Simulation summary

When a neutral V atom interacting with a neutral Zr atom in vacuum (lowest-energy spin-unrestricted solution found) is calculated with scalar-relativistic r2SCAN, the ⟨S²⟩ at 0.25 Å is 0.76, the ⟨S²⟩ at 0.3 Å is 3.76, the ⟨S²⟩ at 0.35 Å is 8.75, the ⟨S²⟩ at 0.4 Å is 8.75, the ⟨S²⟩ at 0.45 Å is 0.76 and the ⟨S²⟩ at 0.5 Å is 0.76. When a neutral Cd atom interacting with a neutral Xe atom in vacuum (lowest-energy spin-unrestricted solution found) is calculated with scalar-relativistic r2SCAN, the ⟨S²⟩ at 1.4 Å is 0.00, the ⟨S²⟩ at 1.5 Å is 0.00, the ⟨S²⟩ at 1.6 Å is 0.00, the ⟨S²⟩ at 1.8 Å is 0.00, the ⟨S²⟩ at 2 Å is 0.00 and the ⟨S²⟩ at 2.2 Å is 0.00. We ran scalar-relativistic r2SCAN on a neutral Se atom interacting with a neutral Y atom in vacuum (lowest-energy spin-unrestricted solution found) and found that its ⟨S²⟩ at 1.3 Å is 3.76, its ⟨S²⟩ at 1.4 Å is 3.75, its ⟨S²⟩ at 1.5 Å is 3.76, its ⟨S²⟩ at 1.6 Å is 0.75, its ⟨S²⟩ at 1.8 Å is 0.75 and its ⟨S²⟩ at 2 Å is 0.75. When a neutral S atom interacting with a neutral V atom in vacuum (lowest-energy spin-unrestricted solution found) is calculated with scalar-relativistic r2SCAN, the ⟨S²⟩ at 1.1 Å is 8.76, the ⟨S²⟩ at 1.2 Å is 3.76, the ⟨S²⟩ at 1.3 Å is 3.77, the ⟨S²⟩ at 1.4 Å is 3.77, the ⟨S²⟩ at 1.5 Å is 3.78 and the ⟨S²⟩ at 1.6 Å is 3.79. When a neutral Ge atom interacting with a neutral Ir atom in vacuum (lowest-energy spin-unrestricted solution found) is calculated with scalar-relativistic r2SCAN, the ⟨S²⟩ at 0.35 Å is 3.75, the ⟨S²⟩ at 0.4 Å is 3.75, the ⟨S²⟩ at 0.45 Å is 3.75, the ⟨S²⟩ at 0.5 Å is 0.76, the ⟨S²⟩ at 0.6 Å is 0.76 and the ⟨S²⟩ at 0.7 Å is 0.76. We ran scalar-relativistic r2SCAN on a neutral Ar atom interacting with a neutral Rb atom in vacuum (lowest-energy spin-unrestricted solution found) and found that its ⟨S²⟩ at 1.1 Å is 3.75, its ⟨S²⟩ at 1.2 Å is 0.76, its ⟨S²⟩ at 1.3 Å is 0.97, its ⟨S²⟩ at 1.4 Å is 0.75, its ⟨S²⟩ at 1.5 Å is 0.75 and its ⟨S²⟩ at 1.6 Å is 0.75. When a neutral Zn atom interacting with a neutral In atom in vacuum (lowest-energy spin-unrestricted solution found) is calculated with scalar-relativistic r2SCAN, the ⟨S²⟩ at 2.2 Å is 0.76, the ⟨S²⟩ at 2.4 Å is 0.76 and the ⟨S²⟩ at 2.6 Å is 0.76. When an isolated pair of neutral Ar and Cu atoms (lowest electronic state found, spin-unrestricted) is calculated with scalar-relativistic r2SCAN, the ⟨S²⟩ at 0.2 Å is 3.76, the ⟨S²⟩ at 0.25 Å is 0.75, the ⟨S²⟩ at 0.3 Å is 0.76, the ⟨S²⟩ at 0.35 Å is 0.76, the ⟨S²⟩ at 0.4 Å is 3.75 and the ⟨S²⟩ at 0.45 Å is 3.75.